Formula	Symmetry	Case	Method	Remark	Result
TlI3	Pnma	(001) slab, 4.8-Å-thick slab	DFT-HSE06	-	mean NN distance 3.024 angstrom; vertical distance between the film's topmost and bottommost nuclei 5.017 angstrom; closest atom–atom distance 2.816 angstrom
Au5Cu3Sn8	P3m1	Al substituting for Sn (site 6 of 8), 1 in 24	DFT-r2SCAN	-	D(E) averaged from about 0.4 eV below to about 0.4 eV above EF 0.323 states/eV per atom
L21 NbCo2Al	-	cadmium substituting for cobalt, 6.25% Cd substitution	DFT-PBEsol	-	D(E) averaged from about 0.4 eV below to about 0.4 eV above EF 0.562 states/eV per atom; spin polarization P close to the Fermi level -3.84 %; cell spin magnetic moment 14.68 Bohr magnetons; largest atomic spin magnetic moment 1.060 Bohr magnetons
InAl3P2As2	P1	neutral aluminum vacancy defect (site 1 of 3), 32-atom simulation cell	DFT-HSE06	-	calculated largest gap near EF 1.025 eV; calculated energy gap between occupied and unoccupied states 0.000 eV
SrMg5In2	Immm	-	TM	-	calculated band gap 0.00 eV
RhNi2Al3	P4/mmm	-	TM	doubtful: it includes the strain energy of another functional's geometry	formation energy from the elements -0.78 eV/atom
Ti3Ir2NiIn2Al	-	(010)-oriented slab, slab thickness of about 13 Å, surface indexed in the ordered cell	DFT-r2SCAN	-	workfunction 4.45 eV
NaBa3Ru2O9	P-3m1	neutral interstitial carbon atom, vs. pure elements, 30 atoms/cell	DFT-r2SCAN	doubtful	formation energy 1.11 eV
Zr5TiN6	P-3m1	-	r²SCAN+rVV10	-	D(E) averaged from about 0.4 eV below to about 0.4 eV above EF 0.337 states/eV per atom
Sr4Bi2Sb	I-42d	-	DFT (LDA)	-	D(E) averaged from about 0.4 eV below to about 0.4 eV above EF 0.755 states/eV per atom
ordered SrSe0.8Te0.2	I4/m	-	DFT (LDA)	-	hole eff. mass (directional harmonic avg.) 0.387 m_e
YbMn2Ge2	I4/mmm	(100) slab, 3.9-Å-thick slab	HISS	-	D(E) averaged from about 0.2 eV below to about 0.2 eV above EF 0.292 states/eV per atom; spin polarization P close to the Fermi level 31.09 %; largest atomic spin magnetic moment 3.972 Bohr magnetons
δ-Al3Ni2	-	arsenic substituting for aluminum (11-fold site), 1-in-18 replacement	PBEsol+DMFT	-	largest local d moment surviving at long times in the paramagnet 0.030 Bohr magnetons; largest instantaneous d-shell magnetic moment 0.946 Bohr magnetons
Nb5Se2	I4/mmm	-	rVV10	-	lowest zone-center optical phonon frequency (negative if imaginary) 22.43 1/cm
Pt7Sn3	C2/m	(100) slab, 22.8-Å-thick slab	DFT-HSE06	doubtful: it includes the strain energy of another functional's geometry	surface energy 1.08 J m-2
Y6Ge2Se3S	P-1	neutral selenium vacancy defect (site 2 of 2), 36-atom simulation cell	DFT-r2SCAN	-	D(E) averaged from about 0.4 eV below to about 0.4 eV above EF 0.301 states/eV per atom
Ba2CaB2Se6	C2/m	-	M08-SO	-	calculated band gap 4.36 eV
Heusler VCo2Ga	-	(110) slab, 4.0-Å-thick slab	DFT-PBEsol	-	surface energy 2.20 J m-2
ilmenite-type ZnSiO3	-	titanium substituting for silicon, 1-in-8 replacement	DFT-PBEsol	-	calculated largest gap near EF 3.381 eV; calculated energy gap between occupied and unoccupied states 3.381 eV
V3Mo	Fm-3m	(110) slab, 6.4-Å-thick slab	WC	doubtful: it includes the strain energy of another functional's geometry	surface energy 2.98 J m-2
Pt3Ni	Pmmm	(110) surface, 8.8 Å film	DFT (LDA)	-	magnetic moment 0.34 μB/atom
BiAs3Se6	P21/m	(010) slab, 7.7-Å-thick slab	DFT-r2SCAN	-	E_vac − E_CBM 4.61 eV
CdI2	-	Ag substituting for Cd in a sheet, 1 in 16	optPBE-vdW	-	cell spin magnetic moment 1 Bohr magnetons; largest atomic spin magnetic moment 0.164 Bohr magnetons
Ca3Ni7Si2	R-3m	-	TM	-	formation energy from the elements -0.38 eV/atom
CaYO2Cl	C2/m	-	r²SCAN+D3(BJ)-ATM	-	average electron effective mass 0.46 m_e
Fr2MgSeS	Ima2	-	DFT-r2SCAN	-	formation energy from the elements -1.44 eV/atom
zinc-blende HgSe	F-43m	zinc substituting for mercury, 1-in-16 replacement	DFT-r2SCAN	-	calculated energy gap between occupied and unoccupied states 0.000 eV
HfTiMoCu	P4mm	(110) slab, 4.6-Å-thick slab	MACE-MPA-0 (machine-learned potential)	-	surface energy 1.80 J m-2
Rh3Ni2CuAl6	C2/m	(001) slab, 6.2-Å-thick slab	DFT-HSE06	-	calculated band gap 0.00 eV
Pd2In3	P-3m1	niobium substituting for palladium, 5.56% Nb substitution	DFT-HSE06	-	D(E) averaged from about 0.4 eV below to about 0.4 eV above EF 0.281 states/eV per atom
ordered InP0.5Sb0.5	C2	(100) slab, 4.4-Å-thick slab	DFT-HSE06	-	mean NN distance 2.571 angstrom; vertical distance between the film's topmost and bottommost nuclei 3.152 angstrom; closest atom–atom distance 2.487 angstrom
ScInTe2	R3m	neutral interstitial hydrogen atom, vs. pure elements, 28 atoms/cell	r²SCAN+SOC	doubtful: it includes the strain energy of another functional's geometry	formation energy 0.36 eV